{"formula": "W (110), bare", "case": "reaction [C4H9S]* + MoOCl4 → Cl* + [C4H9S]MoOCl3* at a full inhibitor layer of butanethiol (bound by BuSH → C4H9S* + ½ H2; 6.1 per nm²), lateral cell area 1.48 nm², under 10 Pa of gas", "xc": "transition-state theory on optB88-vdW//r2SCAN+rVV10", "remark": "not checked against measurements; each molecule is taken to wait as the bound ion; from a constrained structure, not a true saddle; the adsorbed precursor is ionized, so this holds only at about one per cell; the top may be a constrained point on the way into the layer; with estimated vibrations", "log10 of the rate constant of the reaction from the adsorbed state in s⁻¹ (400 °C)": -11.4}
{"formula": "Cu (111), bare", "case": "reaction HfCl4 → HfCl3* + Cl* at a full inhibitor layer of FC6H4NH2 (bound by FC6H4NH2 → C6H5NF* + ½ H2; 5.4 per nm²), less one molecule per cell,, lateral cell area 1.48 nm², under 10 Pa of gas", "xc": "transition-state theory on optB88-vdW//r2SCAN+rVV10", "remark": "not checked against measurements; the inhibitors move aside, over an unknown barrier; the top may be a constrained point on the way into the layer; with estimated vibrations", "log10 of the rate constant of the reaction from the adsorbed state in s⁻¹ (250 °C)": 1.9}